| crystal | symmetry | case | theory | result |
|---|---|---|---|---|
| LaNiCu11 | P-1 | neutral H interstitial, 26-atom cell | r2SCAN+rVV10 | density of states within about 0.4 eV of the Fermi level 0.352 states/eV per atom |
| RuNi2Al3 | P-3m1 | neutral nickel vacancy defect (Vac(Ni)), calculated in a cell of 36 atoms | DFT-PBEsol | density of states within about 0.4 eV of the Fermi level 0.469 states/eV per atom |
| La2Rh3AuGa4 | P-4m2 | neutral Au-on-La antisite, 30-atom cell | DFT-r2SCAN | density of states within about 0.4 eV of the Fermi level 0.606 states/eV per atom |
| LaRuAsO | P4/nmm | lanthanum-site zirconium (Zr(La)), 25% Zr substitution | WC | density of states within about 0.4 eV of the Fermi level 0.264 states/eV per atom |
| Ag2ZnAsSe3S | P1 | - | DFT-PBEsol | density of states within about 0.4 eV of the Fermi level 0.314 states/eV per atom; energy of mixing from Ag2ZnAsS4 and Ag2ZnAsSe4 in the I-4 structure 1.551 meV/atom |
| Ba2Al7Ge | P-4m2 | neutral germanium vacancy defect (Vac(Ge)), calculated in a cell of 40 atoms | DFT-r2SCAN | density of states within about 0.4 eV of the Fermi level 0.277 states/eV per atom |
| Mg2Sc2Ti | Fmmm | - | DFT-r2SCAN | density of states within about 0.4 eV of the Fermi level 0.831 states/eV per atom |
| La2IrPt3Ga4 | C222 | gallium-site indium (In(Ga)) (site 3 of 3), site fraction 1/12 | DFT-HSE06 | density of states within about 0.4 eV of the Fermi level 0.463 states/eV per atom |
| Mo3Ge2Si4 | I4/mmm | germanium-site bismuth (Bi(Ge)), 10% Bi substitution | r2SCAN+D3(BJ)-ATM | density of states within about 0.4 eV of the Fermi level 0.149 states/eV per atom |
| B20 NiSi | P213 | Hf substituting for Ni, 1 in 16 | DFT-r2SCAN | density of states within about 0.4 eV of the Fermi level 0.316 states/eV per atom |
| nine-layer rhombohedral BaRuO3 | - | - | DFT-HSE06 | density of states within about 0.4 eV of the Fermi level 0.355 states/eV per atom |
| Co2MgAl | I4/mmm | - | r2SCAN+rVV10 | density of states within about 0.4 eV of the Fermi level 0.750 states/eV per atom |
| RhPt | I41/amd | - | HSE12s | density of states within about 0.4 eV of the Fermi level 1.177 states/eV per atom |
| BaCu6As2 | P4/mmm | arsenic-site phosphorus (P(As)), site fraction 1/8 | r2SCAN+SOC | density of states within about 0.4 eV of the Fermi level 0.276 states/eV per atom |
| Hf2NbSb | P4/mmm | Zr substituting for Nb, 1 in 8 | r2SCAN+SOC | density of states within about 0.4 eV of the Fermi level 0.657 states/eV per atom |
| Mg5Pt2 | P-1 | - | DFT-r2SCAN | density of states within about 0.4 eV of the Fermi level 0.350 states/eV per atom |